Relaxed structures from a DFT study of Si(OEt)4 adsorbed on a free monolayer of MoS2, with one top S in 16 missing

They can include metastable forms and reference structures, such as a clean host or a free molecule. Learned potentials proposed many of the starting structures, and made any amorphous part.

A slab (C8H20Mo16O4S31Si), relaxed in r2SCAN+rVV10 with the first atom held:
80
Lattice="12.6927 0 0 -6.3464 10.9922 0 0 0 27" pbc="T T F"
S 1.587 0.916 5.052
S 6.332 9.175 5.006
S 4.749 0.931 5.104
S 7.915 0.932 5.107
S 11.074 0.912 5.058
S -0.014 3.677 5.079
S 3.169 3.675 5.095
S 6.332 3.674 5.107
S 9.493 3.671 5.096
S -1.604 6.429 5.08
S 1.574 6.429 5.082
S 4.767 6.422 5.058
S 7.894 6.421 5.056
S -3.196 9.198 5.053
S -0.014 9.186 5.097
S 3.166 9.197 5.059
Mo -0.015 1.816 6.609
Mo 3.152 1.837 6.646
Mo -1.606 4.591 6.634
Mo 1.576 4.592 6.638
Mo -0.015 7.348 6.638
Mo -3.218 7.36 6.61
Mo 3.185 7.358 6.614
Mo 6.331 7.398 6.574
Mo -4.822 10.067 6.571
Mo -1.616 10.09 6.649
Mo 4.795 10.062 6.574
Mo 6.332 1.846 6.664
Mo 9.51 1.835 6.651
Mo 4.752 4.604 6.65
Mo 7.911 4.605 6.651
Mo 1.584 10.092 6.652
S 1.528 0.864 8.163
S 4.732 0.923 8.208
S 7.928 0.924 8.216
S 11.14 0.858 8.169
S -0.016 3.656 8.177
S 3.154 3.68 8.202
S 6.331 3.69 8.215
S 9.51 3.682 8.203
S -1.622 6.435 8.171
S 1.59 6.437 8.18
S 4.784 6.5 8.168
S 7.879 6.504 8.17
S -3.282 9.172 8.164
S -0.016 9.171 8.204
S 3.245 9.17 8.169
H 6.201 8.512 9.856
H 6.746 10.167 10.145
H -1.722 8.449 10.517
C 6.492 9.22 10.637
H 3.383 1.723 10.704
H -2.761 7.071 10.908
H 5.427 0.284 11.034
H -0.347 6.475 11.129
H 4.473 9.783 11.098
O -3.558 10.815 11.086
C -2.038 7.78 11.329
O 7.656 8.678 11.262
C 3.457 1.007 11.527
C 5.36 9.416 11.621
C 4.906 0.742 11.877
C -0.842 7.062 11.905
Si -3.915 9.551 12.049
H 5.41 1.679 12.125
H 5.108 8.473 12.108
H -0.124 7.778 12.307
H 2.922 1.424 12.386
O -2.673 8.546 12.352
H 5.633 10.142 12.389
H 4.985 0.07 12.735
H -1.148 6.389 12.707
O -4.37 10.163 13.482
H 7.501 7.611 14.01
H 6.327 8.766 14.656
C -4.323 9.454 14.723
C 7.329 8.356 14.789
H -3.32 9.04 14.862
H -4.496 10.196 15.505
H 7.374 7.856 15.758

A slab (C8H20Mo16O4S31Si), relaxed in r2SCAN+rVV10 with the first atom held:
80
Lattice="12.6927 0 0 -6.3464 10.9922 0 0 0 27" pbc="T T F"
S 1.587 0.916 5.052
S 7.896 6.422 5.048
S -3.195 9.199 5.049
S 6.333 9.175 5.001
S 4.748 0.933 5.1
S 7.917 0.932 5.101
S 11.078 0.914 5.054
S -0.012 3.677 5.08
S 3.168 3.676 5.094
S 6.33 3.676 5.099
S 9.498 3.672 5.089
S -1.602 6.429 5.075
S 1.576 6.428 5.08
S 4.768 6.423 5.055
S -0.014 9.187 5.092
S 3.166 9.197 5.055
Mo -0.013 1.816 6.611
Mo 3.153 1.837 6.645
Mo 9.511 1.836 6.645
Mo -1.605 4.593 6.632
Mo 1.577 4.593 6.638
Mo 4.753 4.606 6.647
Mo 7.913 4.604 6.64
Mo -0.014 7.349 6.634
Mo -3.216 7.36 6.604
Mo 3.187 7.359 6.612
Mo 6.334 7.397 6.568
Mo -4.821 10.065 6.568
Mo -1.615 10.091 6.644
Mo 1.585 10.092 6.647
Mo 4.795 10.063 6.57
Mo 6.334 1.848 6.657
S 1.528 0.858 8.166
S 4.737 0.928 8.202
S 7.929 0.926 8.21
S 11.138 0.86 8.165
S -0.016 3.658 8.176
S 3.156 3.681 8.201
S 6.335 3.692 8.209
S 9.509 3.683 8.196
S -1.623 6.441 8.167
S 1.59 6.44 8.178
S 4.789 6.505 8.166
S 7.883 6.498 8.158
S -3.278 9.17 8.161
S -0.016 9.171 8.199
S 3.246 9.173 8.166
H 6.244 9.793 9.842
H 6.769 8.142 10.185
C 6.522 9.105 10.647
H -1.64 9.963 10.555
H -2.913 5.626 10.718
H 3.537 0.259 10.886
H -0.877 7.088 10.971
O -3.517 7.526 11.093
H 4.494 8.574 11.109
H 5.877 1.071 11.19
O -5.009 9.653 11.268
C -2.044 10.612 11.343
C -2.825 6.354 11.53
C 5.379 8.95 11.627
C -1.37 6.638 11.836
C 5.405 0.45 11.955
H -0.848 5.711 12.084
Si -3.879 8.789 12.054
H 5.132 9.911 12.082
H -3.332 5.942 12.409
H 5.641 8.248 12.42
O -2.648 9.807 12.355
H -0.18 10.799 12.398
H 5.006 1.102 12.733
H -1.274 7.324 12.68
O -4.323 8.175 13.49
H -5.161 10.721 14.024
C -4.272 8.884 14.729
H 6.372 9.556 14.677
C -5.322 9.973 14.803
H -3.272 9.307 14.86
H -4.432 8.141 15.513
H -5.275 10.473 15.773

A slab (C8H20Mo16O4S31Si), relaxed in r2SCAN+rVV10 with the first atom held:
80
Lattice="12.6927 0 0 -6.3464 10.9922 0 0 0 27" pbc="T T F"
S 1.587 0.916 5.052
S 11.075 0.917 5.048
S 4.767 6.424 5.048
S 7.893 6.428 5.047
S 3.164 9.202 5.049
S 6.331 9.179 5.001
S 4.746 0.936 5.102
S 7.912 0.936 5.098
S -0.013 3.681 5.071
S 3.168 3.675 5.091
S 6.33 3.678 5.098
S 9.492 3.677 5.084
S -1.606 6.434 5.071
S 1.573 6.432 5.072
S -3.198 9.203 5.053
S -0.018 9.193 5.089
Mo -0.015 1.821 6.603
Mo 3.152 1.839 6.646
Mo 9.508 1.841 6.639
Mo -1.607 4.595 6.626
Mo 1.576 4.597 6.631
Mo 4.752 4.608 6.644
Mo 7.911 4.611 6.64
Mo -3.219 7.363 6.604
Mo -0.015 7.353 6.628
Mo 3.185 7.363 6.602
Mo 6.33 7.4 6.566
Mo -4.825 10.067 6.571
Mo -1.616 10.095 6.646
Mo 1.582 10.096 6.643
Mo 4.792 10.068 6.567
Mo 6.331 1.851 6.658
S 1.522 0.864 8.163
S 4.734 0.929 8.21
S 7.929 0.929 8.207
S 11.137 0.868 8.153
S -0.017 3.662 8.169
S 3.153 3.686 8.197
S 6.337 3.696 8.204
S 9.508 3.687 8.193
S -1.62 6.439 8.162
S 1.59 6.443 8.17
S 4.783 6.507 8.155
S 7.875 6.508 8.159
S -3.278 9.173 8.165
S -0.016 9.172 8.196
S 3.241 9.174 8.16
H 5.414 8.598 10.212
H -3.275 5.864 10.517
H 4.962 4.234 10.602
H 3.581 6.33 10.849
H -1.952 7.995 10.784
H 4.417 10.837 10.759
H 6.638 9.698 10.87
O 6.213 5.758 11.074
C 5.715 9.155 11.11
C 5.109 4.922 11.438
C -3.268 6.434 11.454
H -1.124 6.606 11.506
O 8.298 7.311 11.469
C 4.621 10.103 11.54
C -2.003 7.25 11.581
C 3.84 5.705 11.707
H 3.701 9.553 11.748
H 3.013 5.015 11.89
Si 6.846 6.887 12.062
O 5.97 8.246 12.179
H 5.387 4.329 12.315
H 9.349 5.711 12.276
H 4.918 10.635 12.446
H -1.976 7.771 12.539
H 3.951 6.351 12.579
O 6.9 6.23 13.547
H -4.141 8.348 14.111
C 7.016 6.975 14.76
H 6.23 7.735 14.793
H -3.526 6.862 14.855
C -4.312 7.617 14.904
H 6.838 6.266 15.572
H -4.237 8.13 15.865

A slab (C8H20Mo16O4S31Si), relaxed in r2SCAN+rVV10 with the first atom held:
80
Lattice="12.6927 0 0 -6.3464 10.9922 0 0 0 27" pbc="T T F"
S 1.587 0.916 5.052
S -3.196 9.201 5.044
S 6.332 9.18 5.003
S 4.747 0.939 5.096
S 7.916 0.937 5.101
S 11.075 0.915 5.055
S -0.015 3.676 5.078
S 3.167 3.677 5.092
S 6.33 3.68 5.1
S 9.494 3.674 5.092
S -1.603 6.428 5.073
S 1.573 6.429 5.077
S 4.766 6.426 5.053
S 7.892 6.426 5.051
S -0.013 9.188 5.086
S 3.164 9.2 5.053
Mo -0.014 1.815 6.609
Mo 3.151 1.838 6.644
Mo 9.51 1.837 6.648
Mo -1.606 4.593 6.632
Mo 1.575 4.594 6.635
Mo 4.751 4.608 6.646
Mo 7.911 4.608 6.644
Mo -3.215 7.363 6.601
Mo -0.015 7.351 6.631
Mo 3.182 7.361 6.608
Mo 6.328 7.404 6.57
Mo -4.819 10.067 6.57
Mo -1.612 10.095 6.636
Mo 1.581 10.095 6.644
Mo 4.792 10.064 6.571
Mo 6.331 1.851 6.657
S -3.264 9.176 8.149
S 1.527 0.858 8.165
S 4.734 0.926 8.201
S 7.925 0.927 8.209
S 11.14 0.857 8.167
S -0.016 3.657 8.175
S 3.153 3.683 8.198
S 6.33 3.694 8.21
S 9.508 3.685 8.199
S -1.621 6.44 8.168
S 1.588 6.441 8.173
S 4.781 6.505 8.163
S 7.88 6.509 8.158
S -0.019 9.174 8.196
S 3.236 9.173 8.162
H 5.539 9.005 9.892
H -3.388 7.305 10.531
O -5.29 9.416 10.562
H 6.532 6.891 10.82
C 6.07 8.995 10.848
O -3.178 10.799 10.949
H 5.165 0.24 11.002
H 3.855 2.373 10.981
H -1.845 8.063 10.951
H -1.802 5.626 11.445
C -2.726 7.559 11.369
C 6.024 7.612 11.463
H 5.587 9.73 11.502
C 4.287 0.374 11.641
H 4.988 7.289 11.588
Si -4.189 9.774 11.703
C 4.039 1.839 11.915
C -2.325 6.311 12.116
O -3.404 8.452 12.256
H 4.906 2.287 12.406
H 6.509 7.597 12.442
H -3.206 5.802 12.511
H 3.166 1.962 12.559
H -1.872 10.82 12.574
H -1.664 6.556 12.949
O -4.86 10.47 13.004
H -4.727 8.858 14.301
C -5.097 9.887 14.285
H 6.512 9.864 14.444
H -3.339 10.718 15.207
H 1.569 0.751 15.326
C -4.42 10.713 15.355
H -4.63 10.3 16.344
